Calculated properties

At the HSE06 on r2SCAN geometries level, an O atom (bonded to 4 In; 3.52 Å from the defect) at interstitial H (charge -1; as a hydroxyl; nearest metals Ga at 2.4 Å, In at 2.6 Å, In at 2.7 Å, Ga at 2.7 Å and Ga at 2.9 Å) in InGaZnO<sub>4</sub> in a low-density amorphous state at 5.53 g/cm³ (remark: such values missed their lab check; a learned potential made the glass; metals trap two of the electrons, and in HSE06 such forms are almost never as stable as charge +1) shows a quadrupole coupling C_Q of ¹⁷O of -2.42 MHz.